compound, symmetry, system, functional, remark, result
PbHfS3, R-3, on the lattice of BaHfS3, HSE12, -, onset of strong absorption (10 per μm) 3.057 eV; reflectance at 589 nm 25.17 %; refractive index at 589 nm 3.014; extinction coefficient at 589 nm 0.000; refractive index at 193 nm 1.718; extinction coefficient at 193 nm 1.649
Na2SrMnP2O8, P-3m1, on the lattice of Na2BaMnP2O8, r²SCAN, doubtful, hole mass (harmonic mean over directions) 3.199 m_e
TaNb2VN4, Pmm2, at 3 GPa, LAK, -, calculated band gap 0.0 eV
MnFeHfSi2, I-4m2, -, PBEsol, -, lattice constant a 3.695 Å; lattice constant c 9.931 Å; density 8.463 g/cm³; mean distance to the nearest neighbour 2.391 Å